We ran r2SCAN on fcc Rh Σ5 (310)[001] symmetric tilt grain boundary with Ta segregant (1.09 at/nm² of solute) (remark: this method missed its lab check) and found that its most negative segregation energy among the sites, from the most stable site in bulk Rh (negative = attractive) is -0.23 eV. When a restructured amorphous SiO2 surface bearing free OH groups following uptake of 2.8 HCl per nm² (surface area of 1.45 nm² per cell) is calculated with r2SCAN+rVV10 (remark: a rebuilt layer, which a real surface needn't reach; one patch of a glass that a learned potential made), the average Bader charge on added H atoms coordinated to 1 O is 0.63 e and the average H–O distance for added H with 1 bonded O neighbours is 0.974 angstrom.